With DFT-HSE06, we obtain for the N_O defect in amorphous In₂O₃ (remark: a learned potential made the glass; not checked against measurements, and a related check on crystals missed; a single hole may be bound too weakly) a standard deviation over sites of the effective correlation energy U of 0.68 eV.

With DFT-r2SCAN, we obtain for Cl substituting for Ru at the coincidence interface of RuAl(110) with N-terminated TiN(111) (solute substitution for Ru at a distance of 0.9 Å from the interface plane, one solute per 1.64 nm², 13:21 surface-cell coincidence, 11.3° rotation, strain on TiN 1.7% and -1.2%) (remark: not checked against measurements; an idealized interface, with no sites tried inside the TiN) a segregation energy from a substitutional site in bulk RuAl (negative if bound) of -1.44 eV.